At the r2SCAN meta-GGA level, CaAg4Sb2 (#166) shows a density of 7.58 g/cm³, an energy above competing phases of 22 meV/atom, a cohesive energy of 2.99 eV/atom and a states at Fermi level of 0.13 per eV per atom.
According to r2SCAN meta-GGA, K2ZnSb (#160) has a width of the hyperbolic range of photon energy of 0.39 eV, a chroma C* of 18, a lightness L* of 64, a redness a* of -11, a yellowness b* of 15 and a least plasma energy over polarisations of 0.63 eV.
According to r2SCAN meta-GGA, the (010) surface of Cu2HgSiSe3S (Cm) has a surface energy of 0.46 J/m².
According to HSE06 hybrid DFT, Lu2CrO6 (P42/nnm) has a computed least direct gap of 3.70 eV.